Crystal, Space group, Case, Theory, Result
PbCdSnS3, P3m1, -, MACE-MPA-0 (machine-learned potential), formation energy -0.5 eV atom⁻¹
CaCo₂O₆, "P3̄1m, No. 162", using the CaIr₂O₆ cell parameters, HSE06, calculated E_gap 0.0 eV